GGA-PBEsol predicts that rhombohedral ordered Mg0.25Cd0.75S0.5Te0.5 (R3m) has a bulk modulus of 48 GPa.

GGA-PBE gives Sc4InGa3N8 (P2/m) a calculated band gap of 0.8 eV.

GGA-PBEsol predicts that the (001) surface of ferruccite (sodium fluoborate) (Cmcm) (13.8 Å film) has an electron affinity of 1.3 eV.

r²SCAN predicts that the (110) surface of zinc-blende GaP (F-43m) (9.6 Å film) has a calculated smallest direct gap of 1.928 eV. When bulk GaP (F-43m) is measured, the smallest direct gap is 2.8 eV.

GGA-PBEsol gives a (010)-oriented monoclinic ordered In0.4Ga0.2Al0.4P surface (Cm) (4.0 Å film) an electron affinity of 3.6 eV.

MACE-MPA-0 (machine-learned potential) gives rhombohedral ordered In0.75Ga0.25AlO3 (R3) a formation energy of -2.4 eV per atom.

GGA-PBE predicts that Mg3ScAg4 (Im-3m) has a volume of 19 Å³ per atom.

PET-MAD-S 1.6 (machine-learned potential) predicts that a (100)-oriented tetragonal Ga2Zn2Na surface (I4/mmm) (4.0 Å film) has a surface energy of 0.7 J/m².

GGA-PBE gives O-site N (next to 3 Mg and 2 Zn) in hexagonal ordered Mg0.5Zn0.5O (P-6m2) (1 in 16) a net spin moment of the cell of 1 μB and a largest spin moment on one atom of 0.368 μB.

PET-OMat-S (machine-learned potential) predicts that a (11-20)-oriented L11 CuNi surface (8.6 Å film) has a surface energy of 2.1 J/m².

PET-OMat-S (machine-learned potential) predicts that a (10-10)-oriented trigonal MoVAs2 surface (P-3m1) (11.4 Å film) has a surface energy of 1.1 J/m².

HSE06+D3(BJ)-ATM predicts that a (100)-oriented tetragonal ordered Sn0.5Si0.5O2 surface (P-42_1m) (9.1 Å film) has a calculated band gap of 3.6 eV.

GGA-PBEsol predicts that Tl-site Cd in rhombohedral TlPF6 (thallium(I) hexafluorophosphate) (R-3m) (under -1% of biaxial strain in the (0001) plane (on the ordered crystal's own axes), 1 in 4) has a net spin moment of the cell of 1 μB and a largest spin moment on one atom of 0.499 μB.

PBE+D3(BJ) predicts that monoclinic Mo3NbS3Se5 (Pm) has a calculated band gap of 0.0 eV.

GGA-PBE gives tetragonal NbTi2N3 (I4/mmm) a formation energy of -1.5 eV per atom.

GGA-PBE gives Al2InP2As (Cm) (remark: doubtful) an electron effective mass of 0.35 electron masses.

GGA-PBEsol gives a (10-10)-oriented hcp zirconium surface (8.3 Å film) a density of states within about 0.4 eV of the Fermi level of 1.733 states/eV per atom.

GGA-PBEsol predicts that a (0001)-oriented trigonal In3Ni2 surface (P-3m1) (5.4 Å film) (remark: doubtful: it includes the strain energy of another functional's geometry) has a surface energy of 1.3 J/m².

GGA-PBEsol gives S-site I (site 3 of 3) in rhombohedral ordered PdSe0.75S1.25 (R3) (10% I) a density of states within about 0.4 eV of the Fermi level of 0.557 states/eV per atom.

DFT-LDA predicts that tetragonal CoSn2 (cobalt distannide) (I4/mcm) has a density of states within about 0.2 eV of the Fermi level of 0.487 states/eV per atom.

GGA-PBEsol predicts that the (101) surface of tetragonal Fe2B (diiron boride) (I4/mcm) (8.0 Å film) has a magnetic moment of 1.3 μB per atom.

PET-OMAD-S (machine-learned potential) gives monoclinic ordered AlAs0.2Sb0.2P0.6 (Pm) a shear modulus (Hill average) of 35.82 GPa, a Young's modulus (Hill average) of 92.03 GPa, a highest zone-centre vibration of the computed cell of 445.5 cm⁻¹ and an energy of mixing from Al5AsSb4 and Al5AsP4 in the R3m structure of 26.37 meV/atom.

GGA-PBEsol gives a sheet of Ti2Se3S (remark: doubtful) an electron affinity of 5.8 eV.

RPBE gives a neutral S monovacancy (next to 4 Bi and 2 Sb) in a sheet of Bi3SbS3Te3 (20-atom cell) (remark: doubtful) an electron affinity of 4.3 eV.